Task: estimate the r2SCAN meta-GGA result for CsNaO in Cmcm.
Answer: net spin moment 0.00 μB per atom

Q: What does r²SCAN+rVV10 give for LiAs2F7 in Cm?
A: The net spin moment is 0.00 μB per atom.

Task: estimate the r²SCAN+rVV10 result for K5I4Br in R-3m.
Answer: net spin moment 0.00 μB per atom

Task: estimate the r2SCAN meta-GGA result for AgNbO3 in R-3.
Answer: net spin moment 0.00 μB per atom

Q: What does r²SCAN+rVV10 give for IrSiAs in Pmn21?
A: The net spin moment is 0.00 μB per atom.

Task: estimate the DFT (PBE) result for double perovskite Sr2LaBiO6.
Answer: net spin moment 0.00 μB per atom

Q: What does r2SCAN meta-GGA give for Na2PdO2 in Immm?
A: The net spin moment is 0.00 μB per atom.

Task: estimate the r²SCAN+rVV10 result for Cu2MgTe2 in R-3m.
Answer: net spin moment 0.00 μB per atom